Calculated properties

Task: estimate the DFT-r2SCAN result for NaCl-type PaP.
Answer: states at the Fermi level per eV per atom of its element (Pa 6d) 0.28, states at the Fermi level per eV per atom of its element (Pa 5f) 1.27 and states at the Fermi level per eV per atom of its element (P 3p) 0.024

Q: What does DFT-r2SCAN give for Sc$_3$TiP$_4$ [Cmmm]?
A: The states at the Fermi level per eV per atom of its element (Sc 3d) is 0.24, the states at the Fermi level per eV per atom of its element (Ti 3d) is 0.94 and the states at the Fermi level per eV per atom of its element (P 3p) is 0.087.

Task: estimate the r2SCAN+rVV10 result for BaLaRh$_2$Sb$_2$ [P-3m1].
Answer: states at the Fermi level per eV per atom of its element (Ba 5d) 0.34, states at the Fermi level per eV per atom of its element (La 5d) 0.41, states at the Fermi level per eV per atom of its element (La 4f) 0.085, states at the Fermi level per eV per atom of its element (Rh 4d) 0.98, states at the Fermi level per eV per atom of its element (Sb 5s) 0.025 and states at the Fermi level per eV per atom of its element (Sb 5p) 0.72

Task: estimate the DFT-r2SCAN result for Hf$_2$MoAl [P4/mmm].
Answer: states at the Fermi level per eV per atom of its element (Hf 5d) 0.52, states at the Fermi level per eV per atom of its element (Mo 4d) 0.57 and states at the Fermi level per eV per atom of its element (Al 3p) 0.36

Q: What does DFT-r2SCAN give for Y$_6$Mn$_2$In [Immm]?
A: The states at the Fermi level per eV per atom of its element (Y 4d) is 0.81, the states at the Fermi level per eV per atom of its element (Mn 3d) is 0.56, the states at the Fermi level per eV per atom of its element (In 5s) is 0.014 and the states at the Fermi level per eV per atom of its element (In 5p) is 0.29.

Q: What does r2SCAN+rVV10 give for SrPtSb [I4$_1$md]?
A: The states at the Fermi level per eV per atom of its element (Sr 4d) is 0.20, the states at the Fermi level per eV per atom of its element (Pt 5d) is 0.28, the states at the Fermi level per eV per atom of its element (Sb 5s) is 0.019 and the states at the Fermi level per eV per atom of its element (Sb 5p) is 0.46.

Task: estimate the DFT-r2SCAN result for Ba$_2$Ga$_3$Ge$_5$ [P-4m2].
Answer: states at the Fermi level per eV per atom of its element (Ba 5d) 0.20, states at the Fermi level per eV per atom of its element (Ga 4s) 0.045, states at the Fermi level per eV per atom of its element (Ga 4p) 0.18, states at the Fermi level per eV per atom of its element (Ge 4s) 0.055 and states at the Fermi level per eV per atom of its element (Ge 4p) 0.26

Q: What does DFT-r2SCAN give for MgZrZn$_3$ [Cmcm]?
A: The states at the Fermi level per eV per atom of its element (Zr 4d) is 1.26 and the states at the Fermi level per eV per atom of its element (Zn 3d) is 0.012.